Simulation summary

TiHgS$_2$ in R-3m, No. 166 by PET-OMAD-S (machine-learned potential) => volume 20.0 Å³/atom
Cr$_2$Fe$_5$Pd$_3$ in P2/m, No. 10, [001], [010] shear strain component = +2.25% by r²SCAN => shear stress 1.611 GPa
chalcopyrite CuAlS$_2$, (001) biaxial strain, ε = +1% by LC-ωPBE => computed band gap 7.90 eV [experiment: unstrained CuAlS2 (chalcopyrite, I-42d): band gap = 3.5 eV (298 K)]
Ag$_5$FCl$_4$ in I4/mmm, No. 139 by r²SCAN => volume 21.3 Å³/atom
TiNbAlC in P-3m1, No. 164, P-3m1 ordered phase, 0% dissimilar pairs by r²SCAN => computed band gap 0.00 eV
Mn$_6$Al$_5$Ge in Cmmm, No. 65 by GGA-PBEsol => density of states within about 0.4 eV of the Fermi level 0.925 states/eV per atom, spin polarisation near the Fermi level -72.50 %, largest spin moment on one atom 1.932 μB
Ni$_5$TlAs in P4/mmm, No. 123 by GGA-PBEsol => reflectance at 589 nm 59.50 %, refractive index at 589 nm 2.198, extinction coefficient at 589 nm 3.389, refractive index at 193 nm 1.771, extinction coefficient at 193 nm 1.863
NbAu$_2$ in P6/mmm, No. 191, (0001) biaxial strain, ε = +3% by PET-OMAD-S (machine-learned potential) => energy relative to the unstrained cell 37.35 meV/atom, mean in-plane stress, positive in tension 11.02 GPa
CoPtNi$_2$Al$_4$ in I4mm, No. 107 by r²SCAN => formation energy -0.71 eV/atom
SnReS$_4$ in C2/m, No. 12, P = 4 GPa by r²SCAN+rVV10 => lattice constant a 12.10 Å, lattice constant b 3.358 Å, lattice constant c 6.415 Å, density 6.342 g/cm³, mean distance to the nearest neighbour 2.401 Å, shortest distance from Re to its first shell of neighbours 2.346 Å
CS14 in R-3m by PBEsol+D3 => computed smallest direct gap 2.269 eV
W$_5$Sn in Cmmm, No. 65 by GGA-PBEsol => formation energy 0.30 eV/atom
CuAl$_2$S$_3$I in Cm, No. 8 by HSE => density 3.567 g/cm³, mean distance to the nearest neighbour 2.306 Å, lattice constant a 12.74 Å, lattice constant b 3.734 Å, lattice constant c 6.766 Å, β of the conventional cell 99.76 °
Sc$_2$ZrPd in P4/mmm, No. 123 by DFT-LDA => density of states within about 0.2 eV of the Fermi level 1.155 states/eV per atom, mean Fermi velocity 2.927 10⁵ m/s
Hf$_3$IrAu$_2$Al$_3$ in P-62m, No. 189, P = 8 GPa by MS0 => density of states within about 0.2 eV of the Fermi level 0.431 states/eV per atom
Fe$_9$CoPt$_2$ in C2/m, No. 12 by EAM (force field) => lowest optical phonon at the zone centre (negative if imaginary) 81.27 cm⁻¹